First-principles data

Calculations on GaIn₅P₃Sb₃ in P3m1 with PET-MAD-S 1.6 (machine-learned potential) yield an elastic constant C44 of 22.53 GPa, a Poisson's ratio (Hill average) of 0.292, a Vickers hardness (empirical estimate) of 3.855 GPa, a longitudinal speed of sound in a polycrystal of 4.072 km/s, a transverse speed of sound in a polycrystal of 2.208 km/s and an elastic Debye temperature of 238.4 K.
Calculations on Sr₂RuS₄ (strontium ruthenium sulfide) in I4/mmm with DFT (PBEsol) yield a density of states within about 0.2 eV of the Fermi level of 0.668 states/eV per atom.
With rVV10, we obtain for YBrClI in P1̄ ([010] axis strained uniaxially by +0.5%) an electron effective mass of 1.21 m_e.
Calculations on BaBi₂HfO₆ (barium bismuth hafnium oxide) in R3 with DFT (PBEsol) yield a volume of 16.1 Å³/atom.
Calculations on a sheet of C3NH5Cl with rVV10 yield an ionization potential of 6.84 eV.
Calculations on Ru₂LuBP in Cmcm with DFT (r2SCAN) yield a lowest optical phonon at the zone centre (negative if imaginary) of 87.54 cm⁻¹.
With DFT (PBEsol), we obtain for the Rh-Pd-Pt compound Rh₆PdPt in Cmmm a volume of 13.8 Å³/atom.
Calculations on HgZnSi₂P₄ in I4̄ with hybrid DFT (HSE06) yield a calculated smallest direct gap of 2.228 eV and a hole mass (harmonic mean over directions) of 0.286 m_e.
Calculations on Ba₃SiBr₂ in Immm with DFT (r2SCAN) yield a formation energy of -1.58 eV/atom.
With DFT (r2SCAN), we obtain for the Y-Ir-Zn compound YIr₂Zn₃ in P6/mmm a volume of 16.7 Å³/atom.
With PET-OMat-S (machine-learned potential), we obtain for the Zr-Pt-Au compound ZrPt₄Au₄ in I4/mmm a volume of 17.0 Å³/atom.
Calculations on the Ti-Au compound TiAu₄ in Pnma with EAM (force field) (remark: without LO-TO splitting) yield a highest zone-center phonon of 189 cm-1.
With hybrid DFT (HSE06), we obtain for V₂MnBaK₂O₈ in P3̄m1 (+2% (112̄0) biaxial strain) a calculated band gap of 3.88 eV.
Calculations on ZnHgV₂O₇ (zinc mercury vanadium oxide) in C2/m (C2 configuration, 67% heteroatomic pairs) with hybrid DFT (HSE06) yield a median energy of the optical transitions of 7.054 eV.
With DFT (PBEsol), we obtain for orthorhombic MnCoSi in Pnma a density of states within about 0.4 eV of the Fermi level of 0.726 states/eV per atom, a spin polarisation near the Fermi level of -19.48 % and a largest spin moment on one atom of 2.734 μB. When it is measured, the ordered moment is 3 μB (TiNiSi type, for Mn, approximate).
With DFT (PBEsol), we obtain for Al₂GaIn₅N₄As₄ in Pm a formation energy of -0.13 eV/atom.